Computed values

| Formula | Symmetry | Method | Result |
|---|---|---|---|
| YGa5 | Cmmm, no. 65 | r2SCAN | ε2^inter(3 eV) 15; ε2^inter(5 eV) 4.5 |
| Sc6HfZr5 | C2/m, no. 12 | r2SCAN | ε2^inter(0.5 eV) 73; ε2^inter(0.75 eV) 47; ε2^inter(1 eV) 38; ε2^inter(1.25 eV) 31; ε2^inter(1.5 eV) 25; ε2^inter(2 eV) 14 |
| Sm2CoGa8 | P4/mmm, no. 123 | r2SCAN | ε2^inter(3 eV) 19; ε2^inter(5 eV) 7.1 |
| Pd8AlGe2 | C2/m, no. 12 | r2SCAN | ε2^inter(3 eV) 10; ε2^inter(5 eV) 6.5 |
| ScGa3 | P63/mmc, no. 194 | r2SCAN | ε2^inter(0.5 eV) 47; ε2^inter(0.75 eV) 46; ε2^inter(1 eV) 46; ε2^inter(1.25 eV) 56; ε2^inter(1.5 eV) 43; ε2^inter(2 eV) 38 |
| Li2RhGe2 | R-3m | r2SCAN | ε2^inter(0.5 eV) 14; ε2^inter(0.75 eV) 10; ε2^inter(1 eV) 9.9; ε2^inter(1.25 eV) 11; ε2^inter(1.5 eV) 16; ε2^inter(2 eV) 18 |
| ScNbSnC | P63mc, no. 186 | r2SCAN | ε2^inter(0.5 eV) 31; ε2^inter(0.75 eV) 32; ε2^inter(1 eV) 18; ε2^inter(1.25 eV) 17; ε2^inter(1.5 eV) 20; ε2^inter(2 eV) 21 |
| Mn2Fe3Ge | I41/amd, no. 141 | r2SCAN | ε2^inter(3 eV) 16; ε2^inter(5 eV) 8.2 |
| NiRhO4 | I41md | r²SCAN+U | ε2^inter(0.5 eV) 71; ε2^inter(0.75 eV) 33; ε2^inter(1 eV) 18; ε2^inter(1.25 eV) 16; ε2^inter(1.5 eV) 16; ε2^inter(2 eV) 9.2 |
| Ca5Al5Bi | P-6m2, no. 187 | r2SCAN | ε2^inter(3 eV) 14; ε2^inter(5 eV) 5.6 |
| CrNiB | C2/m, no. 12 | r2SCAN | ε2^inter(0.5 eV) 73; ε2^inter(0.75 eV) 52; ε2^inter(1 eV) 40; ε2^inter(1.25 eV) 44; ε2^inter(1.5 eV) 35; ε2^inter(2 eV) 30 |
| TiTaF | Cm | r²SCAN+rVV10 | ε2^inter(0.5 eV) 44; ε2^inter(0.75 eV) 43; ε2^inter(1 eV) 22; ε2^inter(1.25 eV) 20; ε2^inter(1.5 eV) 16; ε2^inter(2 eV) 14 |
| Fe2Al | Cmcm | r2SCAN | ε2^inter(3 eV) 11; ε2^inter(5 eV) 6.6 |
| Mg5Ag4 | P63/mcm, no. 193 | r2SCAN | ε2^inter(0.5 eV) 129; ε2^inter(0.75 eV) 69; ε2^inter(1 eV) 55; ε2^inter(1.25 eV) 41; ε2^inter(1.5 eV) 29; ε2^inter(2 eV) 14 |
| Rh2FeAl | P4/mmm | r2SCAN | ε2^inter(0.5 eV) 48; ε2^inter(0.75 eV) 39; ε2^inter(1 eV) 23; ε2^inter(1.25 eV) 25; ε2^inter(1.5 eV) 28; ε2^inter(2 eV) 29 |
| Pb6Se5 | C2/m, no. 12 | r²SCAN+rVV10 | ε2^inter(0.5 eV) 28; ε2^inter(0.75 eV) 29; ε2^inter(1 eV) 26; ε2^inter(1.25 eV) 17; ε2^inter(1.5 eV) 12; ε2^inter(2 eV) 15 |